| Crystal | Symmetry | Functional | Remark | Enthalpy of formation [eV/atom] | expt. |
|---|---|---|---|---|---|
| Ga4PNSb2 | #38 | DFT-HSE06 | - | -0.02 | - |
| CuInSn | F-43m | DFT (LDA) | - | -0.04 | - |
| CdAuCsTe2 | #67 | DFT (LDA) | - | -0.52 | - |
| ZrO2 | P42/nmc | DFT-r2SCAN | doubtful: two programs disagree under PBEsol | -3.72 | ZrO2 (α, monoclinic, P21/c): formation enthalpy = -263.04 kcal/mol (single crystal, 298.15 K) |
| FrPdH2 | Cmcm | DFT-PBEsol | - | -0.28 | - |
| TiZr2Se4Te2 | #12 | rVV10 | - | -1.06 | - |
| MnZr2Ta | #71 | DFT-HSE06 | - | 0.47 | - |
| ZnIn | #227 | DFT-HSE06 | doubtful: it includes the strain energy of another functional's geometry | 0.19 | - |
| CdMgSe2 | #122 | DFT (LDA) | - | -0.89 | - |
| Cu2AuIn2 | P3m1 | SCAN | doubtful: it includes the strain energy of another functional's geometry | -0.16 | - |
| HgLiSBr | #156 | PET-OMat-S (machine-learned potential) | - | -0.87 | - |
| RhHfSi2 | #31 | PET-OMat-S (machine-learned potential) | - | -0.72 | - |
| Hg3BeTe3S | #160 | PET-OMat-S (machine-learned potential) | - | -0.20 | - |
| CdZn2Sc3 | #123 | vdW-DF2 | doubtful: it includes the strain energy of another functional's geometry | -0.34 | - |
| SnS2 | Pa-3 | DFT-r2SCAN | - | -0.20 | SnS2 (berndtite, P-3m1): formation enthalpy = -36.7 kcal/mol |
| SrRhZn | P-6m2 | AM05 | - | -0.20 | - |